Calculated properties

Q: What does harmonic transition-state theory on optB88-vdW//rev-vdW-DF2 give for the step from cyclo[C(CH2CH)CHCHCHCH]* and O* (initial state) to cyclo[C(CH2C)CHCHCHCH]* and OH* (final state) on the Ir(100) facet (remark: the same calculation in rev-vdW-DF2 missed its lab check on barriers; a lower minimum lies just before the saddle)?
A: The log10 of the forward rate constant in site⁻¹ s⁻¹ at 200 °C and unit coverages is 8.6, the log10 of the forward rate constant in site⁻¹ s⁻¹ at 300 °C and unit coverages is 9.4 and the log10 of the forward rate constant in site⁻¹ s⁻¹ at 400 °C and unit coverages is 9.9.

Task: estimate the harmonic transition-state theory on RPBE//rev-vdW-DF2 result for the HCOOH* → HCO* + OH* step on chd-precovered Ru(10-15) (1.2 chd nm⁻²) (1.69 nm² cell, chd: 1,3-cyclohexadiene).
Answer: log10 k_fwd (s⁻¹) at 200 °C 9.4, log10 k_fwd (s⁻¹) at 300 °C 10.1, log10 k_fwd (s⁻¹) at 400 °C 10.6 and lg(k_rev/s⁻¹) at 300 °C, site-normalised, unit coverages 6.9

Q: What does harmonic transition-state theory on optB88-vdW//rev-vdW-DF2 give for the elementary reaction cyclo[CH2CH2CH2CH2CH2CH]_ads → cyclo[CH2CH2CH2CH2CHCH]_ads + H_ads over Si/Ti-terminated C54-type TiSi2(131) (axis setting a < b < c) (remark: the same calculation in rev-vdW-DF2 missed its lab check on barriers)?
A: The log10 k_fwd (s⁻¹) at 200 °C is 6.8, the log10 k_fwd (s⁻¹) at 300 °C is 8.0, the log10 k_fwd (s⁻¹) at 400 °C is 8.9 and the lg(k_rev/s⁻¹) at 300 °C, site-normalised, unit coverages is 10.4.

Task: estimate the harmonic transition-state theory on r2SCAN+rVV10//rev-vdW-DF2 result for the Mo–N(CH3)2 bond scission step Mo((CH3)3CN)2(N(CH3)2)2* → Mo((CH3)3CN)2(N(CH3)2)* + N(CH3)2* on an Mo(110) surface carrying 14.3 Zn atoms nm⁻² (A = 1.75 nm²) (remark: the same calculation in rev-vdW-DF2 missed its lab check on clean surfaces' barriers; DFT didn't follow the whole path; may be too fast, as any rise to the separated fragments isn't counted).
Answer: log10 k_fwd (s⁻¹) at 200 °C 5.7, log10 k_fwd (s⁻¹) at 300 °C 7.1, log10 k_fwd (s⁻¹) at 400 °C 8.1 and log10 of the reactive sticking coefficient at 300 °C -0.8

Q: What does harmonic transition-state theory on optB88-vdW//rev-vdW-DF2 give for the reaction CH3CH2I* → CH2CH2I* + H* on Rh(111) precovered with 1.9 (MeCp) per nm² (1.57 nm² cell) (remark: the same calculation in rev-vdW-DF2 missed its lab check on clean surfaces' barriers; only an estimate, as no saddle converged; may be too fast, as any rise to the separated fragments isn't counted; a reactant or product has no intact minimum; further bonds break past the saddle)?
A: The log10 k_fwd (s⁻¹) at 200 °C is 2.8, the log10 k_fwd (s⁻¹) at 300 °C is 4.5 and the log10 k_fwd (s⁻¹) at 400 °C is 5.7.

Task: estimate the harmonic transition-state theory on optB88-vdW//rev-vdW-DF2 result for the reaction Ni(dmap)2* → Ni(dmap)* + dmap* on Al/Ni-terminated NiAl(110) precovered with 1.8 CH3CH(CH2)CH3 per nm² (1.64 nm² cell, dmap: 1-dimethylamino-2-propoxide) (remark: the same calculation in rev-vdW-DF2 missed its lab check on clean surfaces' barriers; the path may rise further; only an estimate, as no saddle converged; may be too fast, as any rise to the separated fragments isn't counted; DFT didn't follow the whole path).
Answer: log10 k_fwd (s⁻¹) at 200 °C 10.2, log10 k_fwd (s⁻¹) at 300 °C 10.7 and log10 k_fwd (s⁻¹) at 400 °C 11.1

Task: estimate the harmonic transition-state theory on r2SCAN+rVV10//rev-vdW-DF2 result for SiH2Cl2* → SiH2Cl* + Cl* on I-precovered, Si-terminated Mo3Si(110) (5.9 I/nm²) (A = 1.35 nm²) (remark: the same calculation in rev-vdW-DF2 missed its lab check on clean surfaces' barriers; an adsorbed state may be short-lived; the saddle has no imaginary mode on a rigid slab; the layer rearranges into a higher form than its reference, and a lower one may exist; DFT didn't follow the whole path).
Answer: log10 k_fwd (s⁻¹) at 200 °C -10.1, log10 k_fwd (s⁻¹) at 300 °C -6.5 and log10 k_fwd (s⁻¹) at 400 °C -3.9

Q: What does harmonic transition-state theory on rev-vdW-DF2 give for the reaction Ti(CH3CH(CH3)O)* → TiO* + CH3CHCH3* on N/Ti-terminated TiN(100) (remark: this method missed its lab check on barriers)?
A: The log10 k_fwd (s⁻¹) at 200 °C is 5.3, the log10 k_fwd (s⁻¹) at 300 °C is 6.8, the log10 k_fwd (s⁻¹) at 400 °C is 7.9 and the lg(k_rev/s⁻¹) at 300 °C, site-normalised, unit coverages is 0.6.

Q: What does harmonic transition-state theory on optB88-vdW//rev-vdW-DF2 give for the reaction Si(CH3)2(OCH(CH2N(CH3)2)(CH3))* → Si(CH3)(OCH(CH2N(CH3)2)(CH3))* + CH3* on Ni(111) (remark: the same calculation in rev-vdW-DF2 missed its lab check on barriers)?
A: The log10 k_fwd (s⁻¹) at 200 °C is 6.1, the log10 k_fwd (s⁻¹) at 300 °C is 7.2, the log10 k_fwd (s⁻¹) at 400 °C is 8.0 and the lg(k_rev/s⁻¹) at 300 °C, site-normalised, unit coverages is 6.7.

Q: What does harmonic transition-state theory on RPBE//rev-vdW-DF2 give for the reaction SiI2OC(CH3)(CHC(CH3)(O))* → SiIOC(CH3)(CHC(CH3)(O))* + I* on Ni/Si-terminated NiSi(010) (axes b < a < c) (remark: the barrier may be too low, as DFT didn't follow the whole path; may include a sideways shift of the top layer, which this method favours)?
A: The log10 k_fwd (s⁻¹) at 200 °C is 5.8, the log10 k_fwd (s⁻¹) at 300 °C is 7.0, the log10 k_fwd (s⁻¹) at 400 °C is 7.8 and the lg(k_rev/s⁻¹) at 300 °C, site-normalised, unit coverages is 3.9.

Task: estimate the harmonic transition-state theory on rev-vdW-DF2 result for the reaction Al(C2H5)(EtCp)* → Al(EtCp)* + C2H5* on Al-terminated Ni2Al3(10-11) (remark: this method missed its lab check on barriers; an adsorbate's ring lies on the surface, and has nearly left its metal; the barrier may be too low, as DFT didn't follow the whole path; the barrier may be far too high, as the path may not begin at the reactant's lowest pose).
Answer: log10 k_fwd (s⁻¹) at 200 °C 7.0, log10 k_fwd (s⁻¹) at 300 °C 8.1 and log10 k_fwd (s⁻¹) at 400 °C 8.9

Q: What does harmonic transition-state theory on optB88-vdW//rev-vdW-DF2 give for the HCO* → CH* + O* step on the (101) face of Al/Cu-terminated θ-CuAl2 (remark: the same calculation in rev-vdW-DF2 missed its lab check on barriers; the surface itself rearranges)?
A: The log10 k_fwd (s⁻¹) at 200 °C is 12.8, the log10 k_fwd (s⁻¹) at 300 °C is 12.9 and the log10 k_fwd (s⁻¹) at 400 °C is 13.0.